At the ωB97M-V//ωB97X-D3(BJ) level, the product complex of the gas-phase ligand exchange Ru(C2H5)Cp(CO)2 + AlH3 → RuHCp(CO)2 + AlH2(C2H5) (S = 0) (remark: not checked against measurements) shows an enthalpy at 298 K relative to the separated reactants of -121.8 kJ/mol. At the r2SCAN-D4//ωB97X-D3(BJ) level, the product complex of the gas-phase ligand exchange InCp + Al(CH3)3 → In(CH3) + Al(CH3)2Cp (singlet) (remark: not checked against measurements) shows an enthalpy at 298 K relative to the separated reactants of 47.2 kJ/mol. According to r2SCAN-D4//ωB97X-D3(BJ), an intermediate of the gas-phase ligand exchange CuCl + BH3 → CuH + BH2Cl (singlet, with both the old and the new bonds) (remark: not checked against measurements) has an enthalpy at 298 K relative to the separated reactants of -112.7 kJ/mol. According to ωB97M-V//ωB97X-D3(BJ), the reactant complex of the gas-phase abstraction Ni(dmap)2 + H → Ni(CH3N(CH3)CH2CH(CH2)O)(dmap) + H2 (doublet; dmap: 1-dimethylamino-2-propoxide) (remark: not checked against measurements) has an enthalpy at 298 K relative to the separated reactants of -77.0 kJ/mol. At the PBE0-D3(BJ)//ωB97X-D3(BJ) level, the precursor complex for the gas-phase SiH3N(CH3)2 + SiCl2 → CH3N(CH3)SiH2SiHCl2 insertion (S = 0) (remark: not checked against measurements) shows an enthalpy at 298 K relative to the separated reactants of -94.9 kJ/mol. According to PBE0-D3(BJ)//ωB97X-D3(BJ), the reactant complex of the gas-phase protolysis MoO2Cl2 + HN(CH3)2 → MoO2(N(CH3)2)Cl + HCl (S = 0) (remark: not checked against measurements) has an enthalpy at 298 K relative to the separated reactants of -90.0 kJ/mol. At the PW6B95-D3(BJ)//ωB97X-D3(BJ) level, an intermediate of the gas-phase protolysis CoCp2 + HI → CoCpI + CpH (doublet, whose only reacting bonds are the old Co-C and the new H-C) (remark: not checked against measurements) shows an enthalpy at 298 K relative to the separated reactants of 60.5 kJ/mol. At the r2SCAN-D4//ωB97X-D3(BJ) level, the complex of BHCl2 with AlH2Cl formed when BCl3 and AlH3 exchange ligands in the gas phase (S = 0) (remark: not checked against measurements) shows an enthalpy at 298 K relative to the separated reactants of -203.8 kJ/mol.